Simulation summary

| Formula | Space group | Case | Method | Remark | Result |
|---|---|---|---|---|---|
| GaAs | - | O–S complex (O$_{\mathrm{As}}$–S$_{\mathrm{As}}$), charge +1, spin 1/2, about Cs symmetry, nucleus: O with 3 Ga at 2.01 Å, part of the defect, 3.01 Å from the atom with the most spin | PBEsol on HSE06 geometries | this charge is never the stable one | isotropic ¹⁷O hyperfine coupling a -94.0 MHz; axial ¹⁷O hyperfine coupling b (A∥ = a + 2b) -6.36 MHz; quadrupole coupling eQVzz/h of ¹⁷O 6.32 MHz; net spin on the atom (in its Voronoi cell) 0.078 electrons |
| Cu(100) (clean) | - | band of the rock of CH3 bonded to Si (the lower in wavenumber of 2 such; 3 modes per cell) at the reacting site after the step SiMe3(NMe2) → SiMe3* + NMe2*, A$_{cell}$ = 1.0 nm² | r2SCAN+rVV10 | such values missed their lab check in r2SCAN+rVV10; the product may have lower forms | harmonic wavenumber of the band's lowest mode 681 cm-1; harmonic wavenumber of the band's highest mode 715 cm-1 |
| Si | Fd-3m | W on Si's site at the 30° Shockley partial, Burgers vector 1/6⟨112⟩, line along ⟨110⟩, glide plane (111), core structure: glide set, with its core atoms paired along the line, one defect per 15.4 Å of line | HSE06 on r2SCAN geometries | not checked against measurements | most stable charge state (at the core, Fermi level at mid-gap) 0.00 e; most stable charge state (in the bulk, Fermi level at mid-gap) 0.00 e; transition level above the bulk valence band (+1/0, at the core) 0.50 eV; transition level above the bulk valence band (0/-1, at the core) 0.84 eV; transition level above the bulk valence band (0/-1, in the bulk) 1.11 eV |
| Al-terminated γ-TiAl(110) with one Ti atom replaced by Ir at a depth of 4.2 Å | - | indexing convention: 4 atoms per unit cell | r2SCAN+rVV10 on rescaled rev-vdW-DF2 geometries | the same calculation in rev-vdW-DF2 missed its lab check on pure metals; the slab may have a lower magnetic state | substitution energy (Ir taken from solid Ir, Ti returned to solid Ti) -0.53 eV |
| amorphous Ga-Zn oxide (Ga:Zn = 2:1) | - | Zn atom (bonded to 4 O; 3.52 Å from the defect) at an O vacancy (charge +2; the missing O was bonded to 2 Ga and 1 Zn; nearest metals Zn at 2.2 Å, Ga at 2.7 Å, Ga at 3.3 Å, Ga at 3.5 Å and Zn at 3.5 Å) | DFT (r2SCAN) | such values missed their lab check; a learned potential made the glass | quadrupole coupling C_Q of ⁶⁷Zn -10.6 MHz; field-gradient asymmetry η 0.75 |
| amorphous In-Zn-O with In:Zn = 1:2 | - | Zn atom (bonded to 4 O; 3.64 Å from the defect) at an O vacancy holding two H (charge 0; as two H on metals; the missing O was bonded to 2 In and 2 Zn; nearest metals In at 2.1 Å, Zn at 2.2 Å, Zn at 2.4 Å, In at 2.8 Å and Zn at 3.0 Å) | LAK on r2SCAN geometries | such values missed their lab check; a learned potential made the glass; includes a lasting rearrangement of the glass; the sign means little, as η is near 1 | quadrupole coupling C_Q of ⁶⁷Zn 12.3 MHz |
| Ti$_{5}$Si$_{3}$ | P6$_{3}$/mcm, #193 | O at a vacancy of Si near Si on Ti's site, substituting one 4d Ti atom | DFT (PBEsol) | not checked against measurements; probably only metastable against splitting into two defects | formation energy relative to that of interstitial O next to a vacancy of Ti, vacancy on the 4d Ti site -0.39 eV |
| dissociation of adsorbed Ta(CH$_{3}$O)$_{4}$(NH$_{3}$) to adsorbed Ta(CH$_{3}$O)$_{4}$ and NH$_{3}$ on N-terminated ε-TaN(10$\bar{1}$1) | - | - | RPBE//rev-vdW-DF2 | this method puts whole depositions too far uphill | reaction energy (each species adsorbed separately) -1.07 eV |
| Ti | P6$_{3}$/mmc, #194 | freestanding 2.32-nm-thick (0001)-oriented thin film, 10-layer slab | RPBE on rescaled r2SCAN geometries | functionals differ widely on its moments | density of states at the Fermi level 1.07 states/(eV atom) |
| AlN | - | Ce atom occupying an Al lattice site (Ce$_{\mathrm{Al}}$), charge state q = 0, spin S = 1/2, defect density 1×10²⁰ cm⁻³ | PBEsol (partly with r2SCAN force constants) + T-matrix and Boltzmann transport | the same calculation in r2SCAN missed its lab check; leaves out scattering by the defect's spin or reorientation; sensitive to a small gap between the defect's levels | mean phonon-defect scattering rate from the force-constant change alone (2 THz) 1.2 ns⁻¹; mean phonon-defect scattering rate from the force-constant change alone (3 THz) 8.3 ns⁻¹; mean phonon-defect scattering rate from the force-constant change alone (4 THz) 50 ns⁻¹; mean phonon-defect scattering rate from the force-constant change alone (6 THz) 170 ns⁻¹; mean phonon-defect scattering rate from the force-constant change alone (8 THz) 98 ns⁻¹; mean phonon-defect scattering rate from the force-constant change alone (12 THz) 36 ns⁻¹ |
| am-HfO$_{2}$ with a surface OH concentration of 6.7 per nm² | - | C atom (in C9H21O3Ti; bonded to H, O and 2 C; one of 3 alike) of the adsorbed product of the step O-H* + Ti(OiPr)4 → O-Ti(OiPr)3* + iPrOH, surface coverage 0.84 nm⁻² | r2SCAN on r2SCAN+rVV10 geometries | one small patch, and a learned potential made the glass; the product may have lower forms | Bader charge of C (ground state) 0.56 e; Bader charge of C (with the core hole, counting its charge) -0.54 e; adsorbate's gain of Bader electrons with the core hole (which overstates the charge transfer) 0.14; range of the initial-state C 1s shifts over the like atoms (highest less lowest) 0.12 eV |
| monoclinic ZrO$_{2}$ | - | Ir atom occupying a Zr lattice site (Ir$_{\mathrm{Zr}}$), charge 0, spin 1/2, about C1 symmetry, nucleus: O with 1 Ir at 1.98 Å and 2 Zr at 2.08 to 2.11 Å, 1.98 Å from the atom with the most spin | DD-PBE0 on HSE06 geometries | - | isotropic ¹⁷O hyperfine coupling a -2.13 MHz; axial ¹⁷O hyperfine coupling b (A∥ = a + 2b) -4.53 MHz; quadrupole coupling eQVzz/h of ¹⁷O -5.46 MHz; net spin on the atom (in its Voronoi cell) 0.019 electrons |
| shorted FeCAP made of (111)-oriented Pca21 ZrO$_{2}$ and Re(0001) electrodes | - | t = 6 cation layers, hcp Re strained to film, monodomain, abrupt interfaces, P = 0 for cubic fluorite | RPBE on r2SCAN+rVV10 geometries | the same calculation in HSE06 missed its lab check | electron barrier (interface that the polarization points away from) 1.22 eV; electron barrier (interface that the polarization points toward) 1.04 eV; hole barrier (interface that the polarization points away from) 2.70 eV; hole barrier (interface that the polarization points toward) 2.88 eV |
| reactant complex (RC) of the protolysis RuCl₂(CO)₃(g) + HI(g) → RuClI(CO)₃(g) + HCl(g) | - | spin multiplicity 1 | ωB97M-V//ωB97X-D3(BJ) | not checked against measurements | enthalpy at 298 K relative to the separated reactants -68.5 kJ/mol |
| amorphous In-Ga-Zn-O (In:Ga:Zn = 3:2:1) | - | Ga atom (bonded to 4 O at 1.82 to 1.91 Å), quenched, defect-free, sample ID 5 | DFT (r2SCAN) | such values missed their lab check; a learned potential made the glass | quadrupole coupling C_Q of ⁷¹Ga -17.4 MHz; field-gradient asymmetry η 0.56 |
| Ni interstitial in amorphous SiOCN with an H content of 11% | - | in charge state -1, E$_{F}$ = (E$_{VBM}$ + E$_{CBM}$)/2, averaged over the most favourable site per cell | DD-PBE0 on r2SCAN geometries | not checked against measurements; the glass is a bond-switching model; this method may prefer other sites | solution energy (against a free Ni atom) -0.47 eV |
| Al vacancy near the interface of SiO$_{2}$ deposited on the polar faces of Al$_{0.25}$Ga$_{0.75}$N | - | at 5.9 Å into Al$_{0.25}$Ga$_{0.75}$N off interface 1, the Al$_{0.25}$Ga$_{0.75}$N (0001) metal-polar face bordering SiO$_{2}$, with bonds to 4 N | DFT (r2SCAN) | one site in one model; not converged with the cell's size; an unsure charge correction; the same calculation in HSE06 missed its lab check | transition level above valence band of Al0.25Ga0.75N (-1/-2) 1.15 eV; transition level above valence band of Al0.25Ga0.75N (-2/-3) 1.66 eV |
| anatase (TiO$_{2}$) | - | Zn atom occupying a Ti lattice site (Zn$_{\mathrm{Ti}}$), total spin moment of 1 μB in the -1 charge state and 0 μB in the -2 charge state | HISS | one charge is never the lowest (negative U) | mass-weighted displacement ΔQ between the charge states (-1/-2) 2.76 amu^½ Å; largest displacement of an atom between the charge states (-1/-2) 0.24 Å |
| gaseous Al(OH)(Me-amd)2 | - | name: bis(N,N'-dimethylacetamidinato)(hydroxo)aluminium | ωB97M-V//ωB97X-D3(BJ) | - | N 2p share of the orbital emptied by vertical ionization 86 %; H 1s share of the orbital emptied by vertical ionization 10 %; root-mean-square radius of the orbital emptied by vertical ionization 1.8 Å |
| interstitial In near the interface of amorphous HfO2 on amorphous In3GaZn2O8 | - | 2.3 Å into the amorphous In3GaZn2O8 from interface 1, bonded to 5 O at charge +3, bonded to 1 In + 4 O at charge +1 | HISS | one site in one model; the glass itself may hold the carrier; includes a wider rearrangement of the stack; the same calculation in HSE06 missed its lab check | transition level above valence band of amorphous In3GaZn2O8 (+3/+1) 2.96 eV |
| orthorhombic Hf$_{0.5}$Zr$_{0.5}$O$_{2}$ sandwiched between two TiN(111) electrodes with 5.6 extra O/nm² | - | O atom (bonded to 3 Ti at 2.18 to 2.19 Å and 2 Zr at 2.27 to 2.36 Å; 2.9 Å from the defect's centre; 1.3 Å outside the electrode's outer plane that the polarization points away from) at H on O's site (1.2 Å outside the electrode's outer plane that the polarization points away from) in a stack | PBEsol ΔSCF on r2SCAN geometries | atoms' shifts narrowly missed their lab check; one small model of the interface; the oxide has a head-to-head domain wall; the shift's zero is unsure by a few tenths of an eV | core-level O 1s binding-energy shift (relative to the mean line 3 to 5.5 Å from the metal in the orthorhombic Hf0.5Zr0.5O2 without the defect) -0.28 eV; initial-state part of the O 1s shift (relative to the mean line 3 to 5.5 Å from the metal in the orthorhombic Hf0.5Zr0.5O2 without the defect) 0.29 eV; final-state (screening) part of the O 1s shift (relative to the mean line 3 to 5.5 Å from the metal in the orthorhombic Hf0.5Zr0.5O2 without the defect) -0.57 eV |
| gas-phase reaction Si(OCH3)3(CH2CH2CH3) + cyclo[NHSiH2NHSiH2] → Si(OCH3)2(CH2CH2CH3)(NHSiH2NHSiH2OCH3) | - | second reactant: a molecular model of a silazane ring of two Si; surface modeled: silicon nitride | ωB97X-D3(BJ) | - | Si-O distance (broken bond, in the product) 5.81 Å; Si-O Mayer bond order (broken bond, in the product) 0.00; Si-N distance (new bond in the product) 1.71 Å; Si-N Mayer bond order (new bond in the product) 1.13; Si-O distance (new bond in the product) 1.65 Å; Si-O Mayer bond order (new bond in the product) 1.14 |
| TaBr$_{5}$* → TaBr$_{4}$* + Br* over Al-terminated Al$_{3}$Ta(110) in the presence of 3.6 CH$_{3}$CH(CH$_{2}$)CH$_{3}$ per nm² | - | lateral cell area: 1.4 nm² | harmonic transition-state theory on optB88-vdW//rev-vdW-DF2 | the same calculation in rev-vdW-DF2 missed its lab check on clean surfaces' barriers; the layer rearranges into a higher form than its reference, and a lower one may exist; any barrier to entering the layer is left out; may be too fast, as any rise to the separated fragments isn't counted | log10 of the reaction probability per collision from the gas (300 °C, if the layer doesn't block it) -2.8 |
| nitrogen on the oxygen site near the interface of a-Al$_{2}$O$_{3}$ on a-InGa$_{3}$Zn$_{2}$O$_{8}$ | - | mixed Al/Ga/Zn coordination (1/1/1), 0.2 Å inside a-InGa$_{3}$Zn$_{2}$O$_{8}$ from interface 1 | hybrid DFT (HSE06) | one site in one model; shallow levels aren't counted; a nearby site is lower; a lower state of another sort isn't counted; includes a wider rearrangement of the stack; a more oxidized form may be more stable; its depth differs with its charge | stable charge with the Fermi level at the VBM of amorphous InGa3Zn2O8 5 e; stable charge with the Fermi level at the CBM of amorphous InGa3Zn2O8 -1 e |